First-principles data

At the LDA level, YAgF4 (R-3m) shows a computed band gap of 2.19 eV.
According to PBE0@PBE, YGaO3 (R3c) has a computed band gap of 5.73 eV.
According to HSEsol, ordered In0.5Ga0.5S(100) surface (Pmn2_1) (film 7.6 angstroms in thickness) has a computed band gap of 1.76 eV.
According to PBEsol, NiAs-type VP(10-10) surface (film 8.0 angstroms in thickness) has a computed band gap of 0.00 eV.
According to PBE, TaMo2(110) surface (Fmmm) (film 3.9 angstroms in thickness) has a computed band gap of 0.00 eV.
At the r2SCAN level, InGa3AlP5(11-20) surface (R3m) (film 7.8 angstroms in thickness) shows a computed band gap of 1.62 eV.
In the lab, bulk TiN (rock-salt (B1), Fm-3m) shows a band gap of 0 eV (a metal, no gap). At the PBE level, the (001) surface plane of osbornite (TiN) (film 19.1 angstroms in thickness) shows a computed band gap of 0.00 eV.
According to LDA, a nanosheet of BiSbSeTe2 (C2/m) (1L) has a computed band gap of 0.65 eV.
According to PBE, KSbO3(11-20) surface (R-3) (film 5.4 angstroms in thickness) has a computed band gap of 2.53 eV.
According to PBEsol, Cd3F2Br4 (I4/mmm) has a computed band gap of 1.74 eV.
At the revPBE level, Sn2Pt2S3Se3Te2 (Pm) (remark: doubtful: so small a gap may close between the k-points) shows a computed band gap of 0.08 eV.
According to PW91, a thin film exposing the (0001) face of Si3N4 (approx. thickness 7 Å, P instead of the outermost N) has a computed band gap of 1.47 eV.
At the PBE+D3(BJ) level, ZnCdSi2Bi4 (I-4) shows a computed band gap of 0.00 eV.
In the lab, Tl3AsSe3 (R3m) shows a band gap of 1.3 eV. At the r2SCAN level, Tl3AsSe3 (R3m) shows a computed band gap of 1.00 eV.
According to r2SCAN, Pt4Al2P3I3 (P3m1) has a computed band gap of 0.00 eV.
Experiment gives bulk Ga2O3 (C2/m) a band gap of 4.9 eV (bulk). At the HSE06@PBE level, monoclinic Ga2O3(110) surface (film 12.0 angstroms in thickness) shows a computed band gap of 3.45 eV.
Experimentally, YScO3 (phase not stated) has a band gap of 5.8 eV (film, co-sputtered on Ge). According to PBEsol, YScO3(11-20) surface (P3m1) (film 5.3 angstroms in thickness) has a computed band gap of 2.83 eV.
According to PBE0@PBE, Si2P2O(010) surface (Cmc2_1) (film 9.5 angstroms in thickness) has a computed band gap of 2.51 eV.
According to HSEsol, In2Ga2P3Sb (Pm) has a computed band gap of 0.56 eV.
At the PBEsol level, CsTiBr3 (P63/mmc) shows a computed band gap of 0.00 eV.
Experimentally, bulk MoGe2 (phase not stated) has a band gap of 0 eV (metallic, no gap). At the PW91 level, orthorhombic MoGe2(001) surface (film 4.3 angstroms in thickness) shows a computed band gap of 0.00 eV.
At the PBE level, Li2HfF6(11-20) surface (P-31m) (film 5.0 angstroms in thickness) (remark: doubtful) shows a computed band gap of 6.93 eV.
At the HSE06 level, Sc2SbAsSe4Te2 (Pm) shows a computed band gap of 0.81 eV.
At the RPBE level, zinc-blende Si0.5Sn0.5(110) surface (10.7 Å film with H-terminated surfaces) shows a computed band gap of 1.11 eV.